According to DFT (PBEsol), a neutral Ce vacancy in CeMn2Ge2 (space group I4/mmm) (25-atom cell) (remark: doubtful: the result may have an error that comes from the set-up or the analysis) has a mean outward NN displacement Δr around the defect of -0.010 angstrom.

At the DFT (PBEsol) level, a neutral missing Si atom (site 2 of 2) in trigonal Pt₂Si (space group P31m) (27-atom simulation cell) shows a mean outward NN displacement Δr around the defect of -0.047 angstrom and a maximum host-atom displacement of 0.232 angstrom.

At the DFT (PBEsol) level, a neutral missing C atom in rhombohedral TiC (space group R-3m) ((111)-oriented, in-plane biaxial strain of +3%, supercell size 32 atoms) shows a mean outward NN displacement Δr around the defect of 0.094 angstrom and a maximum host-atom displacement of 0.095 angstrom.

According to DFT (PBE), a neutral Cu vacancy in RhCuAl4 (space group I422) (24-atom cell) has a mean outward NN displacement Δr around the defect of -0.039 angstrom and a maximum host-atom displacement of 0.046 angstrom.

According to DFT (PBE), a neutral missing Si atom (site 3 of 3) in rhombohedral Si₅P₆O₂₅ (space group R-3) (36-atom simulation cell) has a mean outward NN displacement Δr around the defect of -0.075 angstrom and a maximum host-atom displacement of 0.243 angstrom.

According to r2SCAN meta-GGA, a neutral Al vacancy (site 2 of 2) in Sc5Al3N8 (space group C2/m) (32-atom cell) has a mean outward NN displacement Δr around the defect of 0.149 angstrom and a maximum host-atom displacement of 0.158 angstrom.

At the r2SCAN meta-GGA level, a neutral missing Ti atom (site 1 of 2) in rhombohedral HfTi₄N₅ (space group R-3m) (40-atom simulation cell) shows a mean outward NN displacement Δr around the defect of 0.083 angstrom and a maximum host-atom displacement of 0.093 angstrom.

At the DFT (PBE) level, a neutral N vacancy (next to 3 Mo and 3 Ti) in Ti3MoAl2N2 (space group P3m1) (32-atom cell) shows a mean outward NN displacement Δr around the defect of -0.033 angstrom and a maximum host-atom displacement of 0.065 angstrom.

According to DFT (PBE), a neutral missing B atom in wurtzite BN ((0001)-oriented, in-plane biaxial strain of +1.5%, supercell size 48 atoms) has a mean outward NN displacement Δr around the defect of 0.164 angstrom and a maximum host-atom displacement of 0.175 angstrom.

According to DFT (PBEsol), a neutral missing P atom (next to 3 Al and 1 In) in CuPt-type InAlP₂ (28-atom simulation cell) has a mean outward NN displacement Δr around the defect of -0.128 angstrom and a maximum host-atom displacement of 0.894 angstrom.

According to DFT (PBE), a neutral Gd-on-In antisite in rhombohedral GdInN₂ (space group R-3m) (28-atom simulation cell) has a mean outward NN displacement Δr around the defect of 0.018 angstrom and a maximum host-atom displacement of 0.057 angstrom.

At the r2SCAN meta-GGA level, a neutral Cd vacancy in MgCdS2 (space group I-42d) (32-atom cell) (remark: doubtful: the cell, or its vacuum, may be too small for this result) shows a mean outward NN displacement Δr around the defect of 0.356 angstrom and a maximum host-atom displacement of 0.367 angstrom.

According to DFT (PBE), a neutral Ti-on-Zr antisite in trigonal ZrTi₂N₃ (space group P-3m1) (24-atom simulation cell) has a mean outward NN displacement Δr around the defect of -0.058 angstrom and a maximum host-atom displacement of 0.058 angstrom.

At the DFT (PBEsol) level, a neutral N vacancy in B2NP (space group P3m1) (36-atom cell) shows a mean outward NN displacement Δr around the defect of -0.386 angstrom and a maximum host-atom displacement of 1.732 angstrom.

According to DFT (PBEsol), a neutral Ge-on-Sn antisite in orthorhombic SnGeO₄ (space group Cmmm) (24-atom simulation cell) has a mean outward NN displacement Δr around the defect of -0.104 angstrom and a maximum host-atom displacement of 0.134 angstrom.

At the DFT (PBE) level, a neutral vanadium-on-Si antisite in A15 V₃Si (32-atom simulation cell) shows a mean outward NN displacement Δr around the defect of 0.013 angstrom and a maximum host-atom displacement of 0.017 angstrom.